Calculated properties

[r²SCAN+rVV10] TiSe in #11: plasma frequency = 2.27 eV, rms Fermi velocity = 2.82 ×10⁵ m/s, resistivity times mean free path = 31.1 ×10⁻¹⁶ Ω m², lowest plasma frequency = 1.40 eV, highest plasma frequency = 2.60 eV, resistivity times mean free path along best axis = 23.1 ×10⁻¹⁶ Ω m²
[r²SCAN+rVV10] HoTe3 in Cmcm: plasma frequency = 6.04 eV, rms Fermi velocity = 14.8 ×10⁵ m/s, resistivity times mean free path = 20.5 ×10⁻¹⁶ Ω m², lowest plasma frequency = 0.60 eV, highest plasma frequency = 7.53 eV, resistivity times mean free path along best axis = 13.3 ×10⁻¹⁶ Ω m²
[r2SCAN] Ba8RhPd2In in P2/m: plasma frequency = 1.53 eV, rms Fermi velocity = 2.72 ×10⁵ m/s, resistivity times mean free path = 60.3 ×10⁻¹⁶ Ω m², lowest plasma frequency = 1.37 eV, highest plasma frequency = 1.79 eV, resistivity times mean free path along best axis = 43.8 ×10⁻¹⁶ Ω m²
[r2SCAN] PdNiSe3 in #11: plasma frequency = 1.89 eV, rms Fermi velocity = 2.60 ×10⁵ m/s, resistivity times mean free path = 38.0 ×10⁻¹⁶ Ω m², lowest plasma frequency = 1.68 eV, highest plasma frequency = 2.00 eV, resistivity times mean free path along best axis = 34.4 ×10⁻¹⁶ Ω m²
[r²SCAN+rVV10] Bi3PtBa2 in #69: plasma frequency = 2.96 eV, rms Fermi velocity = 4.80 ×10⁵ m/s, resistivity times mean free path = 29.7 ×10⁻¹⁶ Ω m², lowest plasma frequency = 1.42 eV, highest plasma frequency = 4.18 eV, resistivity times mean free path along best axis = 16.3 ×10⁻¹⁶ Ω m²
[r2SCAN] ZnY2C in #194: plasma frequency = 2.69 eV, rms Fermi velocity = 5.44 ×10⁵ m/s, resistivity times mean free path = 37.6 ×10⁻¹⁶ Ω m², lowest plasma frequency = 0.30 eV, highest plasma frequency = 3.29 eV, resistivity times mean free path along best axis = 25.2 ×10⁻¹⁶ Ω m²
[r2SCAN] AgCuCa in #187: plasma frequency = 6.02 eV, rms Fermi velocity = 9.06 ×10⁵ m/s, resistivity times mean free path = 12.6 ×10⁻¹⁶ Ω m², lowest plasma frequency = 4.96 eV, highest plasma frequency = 6.49 eV, resistivity times mean free path along best axis = 11.0 ×10⁻¹⁶ Ω m²
[r2SCAN] Mo5Nb in #12: plasma frequency = 7.63 eV, rms Fermi velocity = 8.43 ×10⁵ m/s, resistivity times mean free path = 7.50 ×10⁻¹⁶ Ω m², lowest plasma frequency = 7.42 eV, highest plasma frequency = 7.80 eV, resistivity times mean free path along best axis = 7.37 ×10⁻¹⁶ Ω m²
[r²SCAN+rVV10] SnTeSe in #62: plasma frequency = 1.09 eV, rms Fermi velocity = 3.55 ×10⁵ m/s, resistivity times mean free path = 165 ×10⁻¹⁶ Ω m², lowest plasma frequency = 0.53 eV, highest plasma frequency = 1.70 eV, resistivity times mean free path along best axis = 74.0 ×10⁻¹⁶ Ω m²
[r2SCAN] Zr2Rh5As in Pbam: plasma frequency = 0.66 eV, rms Fermi velocity = 2.68 ×10⁵ m/s, resistivity times mean free path = 359 ×10⁻¹⁶ Ω m², lowest plasma frequency = 0.56 eV, highest plasma frequency = 0.79 eV, resistivity times mean free path along best axis = 246 ×10⁻¹⁶ Ω m²
[r2SCAN] OsCeSi in #129: plasma frequency = 2.22 eV, rms Fermi velocity = 2.04 ×10⁵ m/s, resistivity times mean free path = 22.7 ×10⁻¹⁶ Ω m², lowest plasma frequency = 2.02 eV, highest plasma frequency = 2.31 eV, resistivity times mean free path along best axis = 20.7 ×10⁻¹⁶ Ω m²
[r2SCAN] Al12Cu7Sr2 in #147: plasma frequency = 4.47 eV, rms Fermi velocity = 6.57 ×10⁵ m/s, resistivity times mean free path = 17.1 ×10⁻¹⁶ Ω m², lowest plasma frequency = 3.92 eV, highest plasma frequency = 5.41 eV, resistivity times mean free path along best axis = 11.9 ×10⁻¹⁶ Ω m²
[r2SCAN] AuPd3Sb6Te2 in #148: plasma frequency = 3.83 eV, rms Fermi velocity = 5.40 ×10⁵ m/s, resistivity times mean free path = 19.3 ×10⁻¹⁶ Ω m², lowest plasma frequency = 3.75 eV, highest plasma frequency = 3.88 eV, resistivity times mean free path along best axis = 18.7 ×10⁻¹⁶ Ω m²
[r2SCAN] CaNi5P2 in Immm: plasma frequency = 3.17 eV, rms Fermi velocity = 2.84 ×10⁵ m/s, resistivity times mean free path = 15.7 ×10⁻¹⁶ Ω m², lowest plasma frequency = 3.04 eV, highest plasma frequency = 3.38 eV, resistivity times mean free path along best axis = 15.3 ×10⁻¹⁶ Ω m²
[r2SCAN] Al4Au2Y in #62: plasma frequency = 3.34 eV, rms Fermi velocity = 5.79 ×10⁵ m/s, resistivity times mean free path = 27.0 ×10⁻¹⁶ Ω m², lowest plasma frequency = 1.97 eV, highest plasma frequency = 4.74 eV, resistivity times mean free path along best axis = 13.6 ×10⁻¹⁶ Ω m²
[r2SCAN] BaPt6Si4 in P1: plasma frequency = 2.39 eV, rms Fermi velocity = 3.44 ×10⁵ m/s, resistivity times mean free path = 32.2 ×10⁻¹⁶ Ω m², lowest plasma frequency = 2.11 eV, highest plasma frequency = 2.67 eV, resistivity times mean free path along best axis = 26.6 ×10⁻¹⁶ Ω m²
[r2SCAN] GaFe2MoN in #123: plasma frequency = 3.31 eV, rms Fermi velocity = 3.35 ×10⁵ m/s, resistivity times mean free path = 16.3 ×10⁻¹⁶ Ω m², lowest plasma frequency = 2.93 eV, highest plasma frequency = 3.97 eV, resistivity times mean free path along best axis = 11.6 ×10⁻¹⁶ Ω m²
[r2SCAN] TiHfSc in #187: plasma frequency = 3.31 eV, rms Fermi velocity = 3.26 ×10⁵ m/s, resistivity times mean free path = 15.5 ×10⁻¹⁶ Ω m², lowest plasma frequency = 3.01 eV, highest plasma frequency = 3.84 eV, resistivity times mean free path along best axis = 11.7 ×10⁻¹⁶ Ω m²
[r²SCAN+rVV10] BiAuCu in #164: plasma frequency = 6.31 eV, rms Fermi velocity = 10.1 ×10⁵ m/s, resistivity times mean free path = 12.8 ×10⁻¹⁶ Ω m², lowest plasma frequency = 5.71 eV, highest plasma frequency = 6.59 eV, resistivity times mean free path along best axis = 11.6 ×10⁻¹⁶ Ω m²
[r2SCAN] Co2Ni3Rh in C2/m: plasma frequency = 5.39 eV, rms Fermi velocity = 3.64 ×10⁵ m/s, resistivity times mean free path = 8.36 ×10⁻¹⁶ Ω m², lowest plasma frequency = 4.85 eV, highest plasma frequency = 6.29 eV, resistivity times mean free path along best axis = 5.44 ×10⁻¹⁶ Ω m²
[r2SCAN] Ga2Pd3Y in #191: plasma frequency = 5.57 eV, rms Fermi velocity = 6.47 ×10⁵ m/s, resistivity times mean free path = 11.3 ×10⁻¹⁶ Ω m², lowest plasma frequency = 3.96 eV, highest plasma frequency = 7.86 eV, resistivity times mean free path along best axis = 6.77 ×10⁻¹⁶ Ω m²
[r2SCAN] GaPt2Ni4 in #1: plasma frequency = 3.26 eV, rms Fermi velocity = 2.70 ×10⁵ m/s, resistivity times mean free path = 17.2 ×10⁻¹⁶ Ω m², lowest plasma frequency = 3.05 eV, highest plasma frequency = 3.40 eV, resistivity times mean free path along best axis = 15.9 ×10⁻¹⁶ Ω m²
[r2SCAN] Nb5B2Sb in I4/mcm: plasma frequency = 2.77 eV, rms Fermi velocity = 4.14 ×10⁵ m/s, resistivity times mean free path = 28.8 ×10⁻¹⁶ Ω m², lowest plasma frequency = 2.43 eV, highest plasma frequency = 3.36 eV, resistivity times mean free path along best axis = 20.5 ×10⁻¹⁶ Ω m²
[r2SCAN] Y2OsB6 in Pbam: plasma frequency = 1.54 eV, rms Fermi velocity = 3.69 ×10⁵ m/s, resistivity times mean free path = 82.6 ×10⁻¹⁶ Ω m², lowest plasma frequency = 1.13 eV, highest plasma frequency = 1.73 eV, resistivity times mean free path along best axis = 69.7 ×10⁻¹⁶ Ω m²